Computed values

Calculations on chalcopyrite-type NaPN₂ (-1.6% biaxial strain in the (001) plane) with PBEsol yield an electron effective mass of 0.77 m0.
As measured, BaO (phase not stated) has an electron mass of 0.59 m_e (600 K, Hall mobility). Calculations on BaO (space group P4/nmm) with r2SCAN yield an electron effective mass of 0.79 m0.
Calculations on MgZn4O5 (space group R3m) with PBE yield an electron effective mass of 0.17 m0.
Calculations on monoclinic AgBi₂S₃Br (space group P2₁/m, monoclinic) (+2.4% uniaxial strain along [100]) with PBEsol yield an electron effective mass of 0.27 m0.
With PBE, we obtain for monoclinic hafnium zirconium titanium oxide Hf₂ZrTiO₈ (space group P2, monoclinic) (-0.8% uniaxial strain along [001]) an electron effective mass of 0.95 m0.
With LDA, we obtain for orthorhombic SnSiO₄ (space group Cmmm, orthorhombic) (+4.5% shear strain between [001] and [010]) an electron effective mass of 0.30 m0.
With PBE, we obtain for rhombohedral scandium iron bismuth oxide Sc₂FeBiO₆ (space group R3, rhombohedral) (remark: doubtful) an electron effective mass of 4.12 m0.
Calculations on monoclinic tin silicide Sn₃Si₅ (space group C2/c, monoclinic) (-3.6% uniaxial strain along [100], other dimensions held) with PBE (remark: doubtful) yield an electron effective mass of 0.28 m0.